First-principles data

* Ta₂HfSi₆ [No. 21], (001) surface plane, 13.3 Å film: DFT-PBEsol average nearest-neighbor distance ⟨d_NN⟩ 2.581 Å, film thickness (nucleus to nucleus) 11.23 Å, smallest interatomic separation 2.552 Å
* zinc-blende aluminum phosphide [No. 216], (110) surface plane, 9.7 Å film: DFT-PBE surface energy γ 0.9 J/m²
* cesium hexaiodostannate double perovskite, (111) surface plane, 6.7 Å film: PBEsol+D3(BJ) (remark: doubtful: it includes the strain energy of another functional's geometry) surface energy γ 0.2 J/m²
* HfSnGeSiO₈ [No. 3]: DFT-PBE bulk elastic modulus 210 GPa
* NiSBr [Pmmn], sheet, 1 layer: rev-vdW-DF2 average nearest-neighbor distance ⟨d_NN⟩ 2.300 Å, thickness between the outermost atoms 5.389 Å, a 3.366 Å, lattice parameter b 4.636 Å
* lithium iron arsenide [No. 129], (100) surface plane, 9.3 Å film: DFT-PBE (remark: doubtful) work function φ 4.2 eV
* CuAuSb₂ [No. 164], (101̄0) surface plane, 14.9 Å film: DFT-PBE work function φ 4.3 eV
* Ga₆P₃Sb₂As [No. 5], (100) surface plane, 6.1 Å film: DFT-r2SCAN calculated band gap 0.7 eV
* Mn9AgIr2N3 [P-3m1]: DFT-PBE (remark: doubtful) DOS near E_F (about ±0.4 eV) 0.869 states/eV per atom
* ordered HfSnSe₃.₅S₀.₅ [No. 8]: PBE+D3(BJ) calculated band gap 0.5 eV
* ordered ScIn₀.₅Ga₀.₅O₃ [No. 146], neutral Ga vacancy defect (Vac_Ga), 40-atom cell, from the pure elements: MACE-MPA-0 (machine-learned potential) E_form 7.8 eV
* Sc₂AsPO₈ [No. 119]: DFT (LDA) volume per atom 11 Å³ per atom
* ordered Cs₀.₂₅K₀.₇₅Br [No. 229]: DFT (LDA) calculated width of the largest electronic gap close to E_F 3.556 eV, calculated HOMO-LUMO energy gap ΔE_HL 3.556 eV
* Al4P3As [Cm]: PBE+D3(BJ) (remark: doubtful) conduction-band effective mass 0.32 m_0
* ordered NiGe₀.₅Si₀.₅ [No. 4], (100) surface plane, 9.2 Å film: DFT-PBEsol average nearest-neighbor distance ⟨d_NN⟩ 2.329 Å, film thickness (nucleus to nucleus) 8.056 Å, smallest interatomic separation 2.242 Å
* Hf2ZrTiS8, sheet: SCAN E_vac − E_VBM 6.6 eV
* CoNi2Si6 [P-3m1]: PET-OMat-S (machine-learned potential) formation energy per atom -0.4 eV per atom
* Ga₂InSe₃ [No. 8], atomically thin sheet, 1 layer: DFT (LDA) (remark: doubtful) CBM depth below vacuum 4.4 eV
* AlB₅N₆ [No. 157], neutral B vacancy defect (Vac_B) (site 2 of 2), 36-atom cell: DFT-PBE (remark: doubtful) highest spin moment of any atom 0.251 Bohr magnetons
* Ti2GeO6 [C222]: HSE03 (remark: doubtful: it includes the strain energy of another functional's geometry) formation energy referenced to the P6222 phases of TiO₂ and GeO₂ -18.50 meV atom⁻¹
* ordered Ge₂Sn₀.₅Si₀.₅N₄ [No. 6]: PET-MAD-S 1.6+D3(BJ) (machine-learned potential) formation energy per atom -0.3 eV per atom
* La2CoNi [R3m], (11-20) surface, 8.1 Å film: DFT-PBE (remark: doubtful: the cell's symmetry or starting geometry may have kept it from a lower structure) average nearest-neighbor distance ⟨d_NN⟩ 2.396 Å, film thickness (nucleus to nucleus) 6.313 Å, smallest interatomic separation 2.206 Å
* HfZrN2I2 [R3m]: PBE+D3(BJ) a 3.690 Å, c lattice constant 31.18 Å, volumetric mass density 7.472 g cm⁻³, average nearest-neighbor distance ⟨d_NN⟩ 2.449 Å, mean interlayer spacing ⟨d⟩ 10.39 Å
* MoSTe [No. 160], atomically thin sheet, 4 layers: PET-OMat-S+D3(BJ) (machine-learned potential) cleaving energy 0.7 J/m²
* alpha-germanium selenide [No. 62]: DFT-r2SCAN (remark: doubtful: it includes the strain energy of another functional's geometry) formation energy per atom -0.2 eV per atom [experiment: formation enthalpy -50.3 kJ/mol (298.15 K, fluorine combustion calorimetry)]
* boron nitride, (110)-cut slab, about 8 Å thick, with Al for the outermost B: DFT-PBEsol CBM depth below vacuum 2.8 eV
* ordered Sn₁.₅Ge₁.₅N₄ [No. 146], neutral N vacancy defect (Vac_N) (next to 2 Ge and 1 Sn), 28-atom cell: DFT-PBE (remark: doubtful: the moment doesn't fit the electron count, so bands are partly filled on this k-mesh) net magnetic moment of the simulation cell (spin only) 0.556 Bohr magnetons, highest spin moment of any atom 0.087 Bohr magnetons
* wurtzite indium antimonide, (112̄0) surface plane, 6.9 Å film: DFT-PBEsol CBM depth below vacuum 4.3 eV [experiment: InSb (F-43m): electron affinity 4.59 eV (300 K)]
* hexagonal cadmium telluride, (101̄0) surface plane, 16.2 Å film: DFT-PBEsol CBM depth below vacuum 4.3 eV [experiment: CdTe (zinc blende, F-43m): electron affinity 4.28 eV (300 K)]
* chalcostibite copper antimony disulfide, (100) surface plane, 12.0 Å film: r2SCAN+rVV10 CBM depth below vacuum 4.8 eV [experiment: CuSbS2 (Pnma): electron affinity 3.43 eV (XPS)]
* CrGe₂Se₃ [No. 71]: DFT-PBEsol net magnetic moment μ 0.7 μB per atom
* hexagonal close-packed strontium: DFT-r2SCAN a 4.287 Å, c lattice constant 7.168 Å, volumetric mass density 2.551 g cm⁻³, average nearest-neighbor distance ⟨d_NN⟩ 4.287 Å, average distance from Sr to its 12 nearest neighbors 4.321 Å [experiment: a = 4.32, c = 7.06 Å (β (hcp), high-temperature phase), density 2.55 g/cm³ (hcp, 521 K, X-ray)]